Calculated properties

Crystal, Case, Method, Remark, Result
non-crystalline Al2O3 carrying 7.2 OH per nm² of surface, "C atom (in C2H5; bonded to 2 H and C, and to Al of the surface) of reacted ZnEt2 (split into C2H5Zn (on O) and C2H5 (on Al)), coverage 0.45 × 10¹⁴ cm⁻²", HSE06 ΔSCF on r2SCAN+rVV10 geometries, "not checked against measurements; one small patch, and a learned potential made the glass; the surface is metastable, as it has a lower form; other products may be lower", "core-level C 1s binding-energy shift (relative to C bonded to 2 H, C and Zn in gaseous ZnEt2) -1.36 eV"
"clean NiSi(010) (Pnma setting, b the shortest axis)", "C atom (bonded to 3 H and Zn, and to Ni of the surface) of intact adsorbed ZnMe2, coverage 0.89 × 10¹⁴ cm⁻²", PBEsol ΔSCF on r2SCAN+rVV10 geometries, "not checked against measurements; the thin slab distorts; the surface is metastable, as it has a lower form; at best metastable, as a reacted form is lower", "core-level C 1s binding-energy shift (relative to C bonded to 3 H and Zn in gaseous ZnMe2, after adding the adsorbate-free surface's work function) -1.64 eV"